DFT results

r2SCAN on r2SCAN+rVV10 geometries gives a C atom (in C2H7HfO2S; bonded to 3 H and O; one of 2 alike) of the adsorbed product of the step O-Hf(OMe)3* + H2S → O-Hf(OMe)2(SH)* + MeOH (earlier: Hf(OMe)4 monomer binds at O-H and loses OMe as MeOH) on α-cristobalite SiO2(101) with 4.9 Q³ silanols/nm² (coverage 0.61 per nm²) (remark: the product may have lower forms) a Bader charge on C in the ground state of 0.57 e, a Bader charge of C with the core hole (hole charge included) of -0.55 e and a Bader electron gain ΔN of the adsorbate in response to core ionization (overestimates the transferred charge) of 0.09.